- Mn₃C₂ [R3̄c, #167], (0001) slab, 8.8 Å film: LDA (remark: doubtful: it includes the strain energy of another functional's geometry) specific surface energy 3.16 J/m^2
- In₃P₂As [Pmn2₁, #31], (100) slab, 6.3 Å film: MACE-MPA-0 (machine-learned potential) specific surface energy 0.54 J/m^2
- SrPb₄Se₅ [Immm, #71], (010) slab, 9.2 Å film: r2SCAN specific surface energy 0.32 J/m^2
- Ba₂PdGe [R3m, #160], (112̄0) slab, 6.7 Å film: r2SCAN specific surface energy 0.57 J/m^2
- NbCu₂ [P6/mmm, #191], (101̄0) slab, 11.0 Å film: HISS (remark: doubtful: it includes the strain energy of another functional's geometry) specific surface energy 2.40 J/m^2
- BaAu₅ [P6/mmm, #191], (101̄0) slab, 8.0 Å film: HISS (remark: doubtful: it includes the strain energy of another functional's geometry) specific surface energy 0.96 J/m^2
- MgAgP [F4̄3m, #216], (110) slab, 6.4 Å film: PET-OMat-S (machine-learned potential) specific surface energy 0.66 J/m^2
- Pt₃Al₂ [P6₃/mmc, #194], (101̄0) slab, 9.3 Å film: r2SCAN specific surface energy 1.76 J/m^2
- CoMoP₂ [P6₃/mmc, #194], (112̄0) slab, 8.2 Å film: HSE12 (remark: doubtful: it includes the strain energy of another functional's geometry) specific surface energy 2.76 J/m^2
- CaMg₅La₄ [P4/mmm, #123], (101) slab, 15.4 Å film: PBEsol specific surface energy 0.90 J/m^2
- Y₂Te₃ [Fddd, #70], (001) slab, 12.9 Å film: HISS (remark: doubtful: it includes the strain energy of another functional's geometry) specific surface energy 0.39 J/m^2
- Ti₆GaC [R3̄, #148], (112̄0) slab, 11.6 Å film: r2SCAN specific surface energy 2.16 J/m^2
- Y₄AgZn [P4/mmm, #123], (110) slab, 5.0 Å film: LDA (remark: doubtful: it includes the strain energy of another functional's geometry) specific surface energy 1.08 J/m^2
- Ca₂MnO₄ [Pbam, #55], (010) slab, 9.2 Å film: HSE06 specific surface energy 1.67 J/m^2
- ordered Hf₀.₅Zr₀.₅TaSi [I4mm, #107], (100) slab, 3.8 Å film: PBEsol specific surface energy 2.60 J/m^2
- Y3AuZn2 [P-3m1], (10-10) surface, 13.0 Å film: r2SCAN specific surface energy 1.25 J/m^2
- In5As2Sb3 [Imm2], (100) surface, 9.0 Å film: rMS-RPBEl (remark: doubtful: it includes the strain energy of another functional's geometry) specific surface energy 0.34 J/m^2
- Ca₂Nb₂O₇ [C2/m, #12], (110) slab, 5.5 Å film: HSE06 specific surface energy 0.72 J/m^2
- Fe₂Pt₂Ni₅ [C2/m, #12], (001) slab, 12.5 Å film: r2SCAN specific surface energy 1.70 J/m^2
- Y₅ZrSb₆ [C2/m, #12], (010) slab, 19.3 Å film: PET-MAD-S 1.6 (machine-learned potential) specific surface energy 1.07 J/m^2
- YCuBC [P4/nmm, #129], (100) slab, 8.9 Å film: HISS (remark: doubtful: it includes the strain energy of another functional's geometry) specific surface energy 2.08 J/m^2
- MgLaSn [I4/mmm, #139], (001) slab, 8.2 Å film: r²SCAN+SOC specific surface energy 0.59 J/m^2
- SrRuPF [P4/nmm], (101) surface, 14.5 Å film: SG4 (remark: doubtful: it includes the strain energy of another functional's geometry) specific surface energy 1.19 J/m^2
- TiWN [I41md], (110) surface, 8.9 Å film: rev-vdW-DF2 (remark: doubtful: it includes the strain energy of another functional's geometry) specific surface energy 3.26 J/m^2